Simulation summary

dimerized Si(100)-(2×1) surface saturated with one H atom per dimer atom, reaction SnCl4 → SnCl3* + Cl*, lateral cell area 1.18 nm², under 10 Pa of gas
functional: transition-state theory on rev-vdW-DF2//r2SCAN+rVV10
remark: this method missed its lab check on sticking probabilities; an approximate top, which may be no true saddle; with estimated vibrations
log10 of the rate constant of the reaction from the adsorbed state in s⁻¹ (250 °C): 2.1

amorphous MoO3 with 4.1 OH per nm² (a model of molybdenum's native oxide), carrying the product of Ru(cymene)(chd) → Ru(cymene)* + chd, reaction Ru(cymene)* + H2 → Ru(H2)* + cymene, lateral cell area 1.46 nm², under 10 Pa of gas
functional: transition-state theory on rev-vdW-DF2//r2SCAN+rVV10
remark: not checked against measurements; a lower path may exist; from a constrained structure, not a true saddle; includes a rearrangement of the surface; one patch of a glass that a learned potential made; the precursor's own reaction is doubtful; with estimated vibrations
Arrhenius activation energy of the reaction from the adsorbed state (250 °C): 1.33 eV
log10 of the rate constant of the reaction from the adsorbed state in s⁻¹ (250 °C): 1.4

clean Mo(110) surface, MoF6 adsorbed on a full inhibitor layer of ethanol (bound by EtOH → C2H5O* + ½ H2; 5.9 per nm²), less one molecule per cell,, 1.54 nm² supercell
functional: transition-state theory on rev-vdW-DF2//r2SCAN+rVV10
remark: not checked against measurements; the inhibitors move aside, over an unknown barrier; the reference layer relaxed to a lower form; with estimated vibrations
Arrhenius activation energy of molecular desorption (400 °C): 2.88 eV
log10 of the rate constant of molecular desorption in s⁻¹ (250 °C): -11.6
log10 of the rate constant of molecular desorption in s⁻¹ (400 °C): -5.4
log10 of the rate constant of molecular desorption in s⁻¹ (550 °C): -1.4

amorphous HfO2 surface bearing 6.7 OH groups per nm², tetrakis(dimethylamido)hafnium adsorbed on a full inhibitor layer of imidazole (bound by imidazole + OH* → C3H3N2* + H2O; 3.3 per nm²), 1.19 nm² supercell
functional: HSE06-D3(BJ)//r2SCAN+rVV10
remark: not checked against measurements; one patch of a glass that a learned potential made
molecular adsorption energy (negative if bound): -1.50 eV

clean TiN(100), reaction [C4H9S]* + Y(MeCp)3 → MeCp* + [C4H9S]Y(MeCp)2 (Y(MeCp)3 = tris(methylcyclopentadienyl)yttrium) at a full inhibitor layer of butanethiol (bound by BuSH → C4H9S* + ½ H2; 5.6 per nm²), less one molecule per cell,, lateral cell area 1.78 nm², under 10 Pa of gas
functional: transition-state theory on rev-vdW-DF2//r2SCAN+rVV10
remark: not checked against measurements; from a constrained structure, not a true saddle; its electronic state is in doubt; the reference layer relaxed to a lower form; with estimated vibrations
Arrhenius activation energy of the reaction from the adsorbed state (250 °C): 4.59 eV
log10 of the rate constant of the reaction from the adsorbed state in s⁻¹ (250 °C): -32.2

bare Cu(111), bis(ethylcyclopentadienyl)ruthenium adsorbed on a full inhibitor layer of butyltrihydroxysilane (bound by Si(nBu)(OH)3 → SiC4H11O3* + ½ H2; 5.4 per nm²), 1.48 nm² cell
functional: optB88-vdW//r2SCAN+rVV10
remark: not checked against measurements; the reference layer relaxed to a lower form
molecular adsorption energy (negative if bound): -0.70 eV

amorphous Si3N4 with 4.3×10¹⁴ cm⁻² NH2 and 4.3×10¹⁴ cm⁻² NH, reaction Ru(tmm)(CO)3 → Ru(tmm)(CO)2* + CO (Ru(tmm)(CO)3 = tricarbonyl(trimethylenemethane)ruthenium) at a full inhibitor layer of pinacolborane (bound by HBpin + H* → BC6H12O2* + H2; 1.7 per nm²), 1.16 nm² supercell
functional: ωB97M-V//r2SCAN+rVV10
remark: not checked against measurements; a spectator ligand has slipped on or left its metal; its edge-sharing tetrahedra may be unusually reactive; one patch of a glass that a learned potential made; the slab has a lower form
reaction energy (from the separated reactants to the adsorbed products): 1.31 eV
reaction energy (from the separated reactants to the separated products): 1.54 eV

SiO2(101) (α-cristobalite, 4.9 Si-H/nm²), bis(cyclopentadienyl)ruthenium adsorbed, lateral cell area 1.63 nm², under 10 Pa of gas
functional: transition-state theory on rev-vdW-DF2//r2SCAN+rVV10
remark: not checked against measurements
log10 of the equilibrium fractional coverage by the intact molecule, ignoring reactions (250 °C): -9.1

(0001) surface of wurtzite CoO bearing 5.7 bridging OH groups per square nanometre, representing cobalt native oxide, reaction [C4H9O3P]* + HfCl4 → Cl* + [C4H9O3P]HfCl3* at a full inhibitor layer of butylphosphonic acid (bound by BuPO3H2 → PC4H10O3* + H*; 2.8 per nm²), less one molecule per cell,, lateral cell area 1.40 nm², under 10 Pa of gas
functional: transition-state theory on HSE06-D3(BJ)//r2SCAN+rVV10
remark: not checked against measurements; from a constrained structure, not a true saddle; with estimated vibrations
log10 of the rate constant of the reaction from the adsorbed state in s⁻¹ (250 °C): 3.7

bare Co(0001), reaction CoCp2 → Co(C5H5)* + C5H5* (CoCp2 = bis(cyclopentadienyl)cobalt) at a full inhibitor layer of butanethiol (bound by BuSH → C4H9S* + ½ H2; 6.1 per nm²), less one molecule per cell,, 1.47 nm² cell
functional: optB88-vdW//r2SCAN+rVV10
remark: not checked against measurements; a surface atom is drawn up, over an unknown barrier; from a constrained structure, not a true saddle; the inhibitors move aside, over an unknown barrier
transition-state energy (relative to the separated reactants): 3.65 eV
shift of the transition-state energy by the inhibitor (inhibited less uninhibited surface, each at its best site): 4.49 eV

clean W(110) surface, reaction Hf(NMe2)4 → C8H23HfN4* + H* (by C-H scission; Hf(NMe2)4 = tetrakis(dimethylamido)hafnium) at a full inhibitor layer of butylsilane (bound by SiH3(nBu) → SiC4H11* + ½ H2; 4.7 per nm²), less one molecule per cell,, lateral cell area 1.48 nm², under 10 Pa of gas
functional: transition-state theory on r2SCAN+rVV10
remark: not checked against measurements; the reference layer relaxed to a lower form; with estimated vibrations
log10 of the prefactor of the reaction from the adsorbed state in s⁻¹ (250 °C): 8.5

clean Ru(0001) surface, bis(ethylcyclopentadienyl)ruthenium adsorbed on a full inhibitor layer of benzoic acid (bound by PhCOOH → C7H5O2* + ½ H2; 1.9 per nm²), 1.57 nm² supercell
functional: r2SCAN+rVV10
shortest distance from the molecule's H to an inhibitor's O: 2.28 Å
height of the precursor's Ru above the undisturbed layer's top heavy atom: 4.1 Å
net Bader charge of the adsorbed molecule: 0.02 e

Si0.5Ge0.5(100) terminated with OH on the Si atom and H on the Ge atom of every dimer, on alternate sides of the row, reaction O-H* + Hf(NMe2)4 → O-Hf(NMe2)3* + HNMe2 (Hf(NMe2)4 = tetrakis(dimethylamido)hafnium), lateral cell area 1.22 nm², under 10 Pa of gas
functional: transition-state theory on ωB97M-V//r2SCAN+rVV10
remark: r2SCAN+rVV10 missed its lab check on sticking probabilities; an upper limit; no saddle was found; one random arrangement of the alloy
log10 of the net rate per site in s⁻¹, ignoring competing reactions (150 °C): 4.1
log10 of the net rate per site in s⁻¹, ignoring competing reactions (250 °C): 4.1
log10 of the net rate per site in s⁻¹, ignoring competing reactions (350 °C): 4.0
log10 of the net rate per site in s⁻¹, ignoring competing reactions (450 °C): 4.0

amorphous Al2O3 with 7.2 OH per nm², reaction [C6H5N]H* + MoO2(acac)2 → [C6H5N]MoO2(acac)* + Hacac (MoO2(acac)2 = bis(acetylacetonato)dioxomolybdenum) at a full inhibitor layer of aniline (bound by aniline + OH* → C6H6N* + H2O; 4.5 per nm²), 1.11 nm² cell
functional: r2SCAN+rVV10
remark: not checked against measurements; crowded by its periodic images; from a constrained structure, not a true saddle; one patch of a glass that a learned potential made; the slab has a lower form
activation barrier (from the adsorbed state): 4.73 eV

native-oxide model for ruthenium consisting of a disordered RuO2 layer on Ru(0001) with 3.8 OH per square nanometre, H2O adsorbed on a full inhibitor layer of aniline (bound by aniline + OH* → C6H6N* + H2O; 3.8 per nm²), 1.57 nm² supercell
functional: rev-vdW-DF2//r2SCAN+rVV10
remark: r2SCAN+rVV10 missed its lab check on layers' densities and losses; its electronic state is in doubt; one patch of a glass that a learned potential made
molecular adsorption energy (negative if bound): -1.01 eV

copper native-oxide model Cu2O(100) (5.6 bridging OH nm⁻²) with the O-MoOCl3* formed by O-H* + MoOCl4 → O-MoOCl3* + HCl, reaction MoOCl3* + H2 → MoHCl3(OH)*, lateral cell area 1.43 nm², under 10 Pa of gas
functional: transition-state theory on HSE06-D3(BJ)//r2SCAN+rVV10
remark: not checked against measurements; its electronic state is in doubt; the precursor's own reaction is doubtful; the product can fall back, so it assumes a further step that takes 1 s; with estimated vibrations
log10 of the net rate per site in s⁻¹, ignoring competing reactions (150 °C): -20.2
log10 of the net rate per site in s⁻¹, ignoring competing reactions (250 °C): -18.6
log10 of the net rate per site in s⁻¹, ignoring competing reactions (350 °C): -17.5
log10 of the net rate per site in s⁻¹, ignoring competing reactions (450 °C): -16.7